Computed values

Crystal	Case	Functional	Remark	Reaction energy (each species adsorbed separately) [eV]
reaction Ru(chd)* → Ru(cyclo[CH2CHCHCHCHCH])* + H* on Ru(10-15) precovered with 13.3 O per nm²	1.35 nm² cell, chd: 1,3-cyclohexadiene	optB88-vdW//rev-vdW-DF2	this method puts whole depositions too far uphill; the layer rearranges into a higher form than its reference, and a lower one may exist; the search may have missed a lower arrangement of the layer	0.77
the reaction cyclo[CH(CH2CH3)CH2CH2CH2CH2]* → cyclo[C(CH2CH3)CH2CH2CH2CH2]* + H* on Co/Si-terminated CoSi2(110)	-	rev-vdW-DF2	not checked against measurements	0.40
O3* → O2* + O* on Ir(111) precovered with 1.9 hfac nm⁻²	1.61 nm² cell, hfac: hexafluoroacetylacetonate	RPBE//rev-vdW-DF2	not checked against measurements; the layer rearranges into a higher form than its reference, and a lower one may exist; an adsorbed state may be short-lived; it may split as it lands	-2.25
reaction Al(CH3CH(CH2)CH3)3I* + Cu* → Al(CH3CH(CH2)CH3)2I* + Cu(CH3CH(CH2)CH3)* on Al/Cu-terminated η2-CuAl(001) (axes b < c < a)	-	optB88-vdW//rev-vdW-DF2	this method puts whole depositions too far uphill	-0.74
reaction Hf(NH3)CpCl3* → HfCpCl3* + NH3* on Hf/N-terminated HfN(100)	-	optB88-vdW//rev-vdW-DF2	this method puts whole depositions too far uphill; an adsorbate's ring lies on the surface, and has nearly left its metal	-0.03
H-elimination step cyclo[CH(CH2CH3)CH2CH2CH2CH2]* → cyclo[C(CH2CH3)CH2CH2CH2CH2]* + H* on an Rh(100) slab	-	rev-vdW-DF2	not checked against measurements	0.05
dissociation of adsorbed AlCl2F into AlClF* and Cl* on Al-terminated ZrAl3(110) (D0₂₃ structure)	-	rev-vdW-DF2	this method puts whole depositions too far uphill	0.08
reaction CuI* + H* → Cu* + HI* on Al-terminated θ-CuAl2(001) precovered with 19.2 H per nm²	1.46 nm² cell	RPBE//rev-vdW-DF2	this method puts whole depositions too far uphill; the surface itself rearranges	0.95